Calculated properties

compound & case & method & remark & result \\
\hline
methylated amorphous SiO2 as a model for SiOCH, with 2.8 Si–CH3 nm⁻² and 1.4 OH nm⁻² & reaction O-H* + Ru(acac)3 → O-Ru(acac)2* + Hacac (Ru(acac)3 = tris(acetylacetonato)ruthenium) at a full inhibitor layer of (dimethylamino)trimethylsilane (bound by SiMe3(NMe2) + H* → SiC3H9* + C2H7N; 0.7 per nm²), 1.45 nm² surface unit cell, gas-phase pressure of 10 Pa & transition-state theory on r2SCAN+rVV10 & not checked against measurements; one patch of a glass that a learned potential made; the separated products may be too high; the slab may have a lower form; with estimated vibrations & log10 of the frequency factor for desorption of the gaseous product in s⁻¹ at 250 °C 19.5; log10 of the desorption rate constant of the gaseous product in s⁻¹ at 250 °C 12.7 \\
Si0.5Ge0.5(100)-(2×1), with one H on each dimer atom & reaction Ge-H* + Si3H8 → Ge-SiH(SiH3)2* + H2, 1.22 nm² cell, gas at 10 Pa & transition-state theory on r2SCAN+rVV10 & not checked against measurements; one random arrangement of the alloy & log10 of the frequency factor for desorption of the gaseous product in s⁻¹ at 250 °C 12.2; log10 of the desorption rate constant of the gaseous product in s⁻¹ at 250 °C 12.5 \\
pristine Pt(111) & reaction [C6H7N]* + Ru(tmm)(CO)3 → [C6H7N]Ru(tmm)(CO)2* + CO (Ru(tmm)(CO)3 = tricarbonyl(trimethylenemethane)ruthenium) at a full inhibitor layer of aniline (bound by aniline → aniline*; 1.8 per nm²), 1.67 nm² surface unit cell, gas-phase pressure of 10 Pa & transition-state theory on r2SCAN+rVV10 & not checked against measurements; the separated products may be too high; with estimated vibrations & log10 of the frequency factor for desorption of the gaseous product in s⁻¹ at 250 °C 15.3 \\
pristine Ru(0001) & reaction [C6H5N]H* + Hf(OtBu)4 → [C6H5N]Hf(OtBu)3* + tBuOH (Hf(OtBu)4 = tetrakis(tert-butoxo)hafnium) at a full inhibitor layer of aniline (bound by aniline → C6H6N* + ½ H2; 1.9 per nm²), 1.57 nm² surface unit cell, gas-phase pressure of 10 Pa & transition-state theory on r2SCAN+rVV10 & not checked against measurements; with estimated vibrations & log10 of the frequency factor for desorption of the gaseous product in s⁻¹ at 250 °C 18.1 \\
pristine Cu(111) & reaction [C4H9S]* + Ru(tmm)(CO)3 → [C4H9S]Ru(tmm)(CO)2* + CO (Ru(tmm)(CO)3 = tricarbonyl(trimethylenemethane)ruthenium) at a full inhibitor layer of butanethiol (bound by BuSH → C4H9S* + ½ H2; 6.1 per nm²), less one molecule per cell,, 1.48 nm² surface unit cell, gas-phase pressure of 10 Pa & transition-state theory on r2SCAN+rVV10 & not checked against measurements; with estimated vibrations & log10 of the frequency factor for desorption of the gaseous product in s⁻¹ at 250 °C 14.5; log10 of the desorption rate constant of the gaseous product in s⁻¹ at 250 °C 9.0 \\